Calculated properties

With r2SCAN, we obtain for Zr5Mn4Ir [P4/mmm, #123] a fractional change in magnetic moment per fractional change in volume of 0.84 and a bulk modulus B of 97.1 GPa.
With r2SCAN, we obtain for PuNbO6 [R-3] a volume of 14.4 A^3/atom.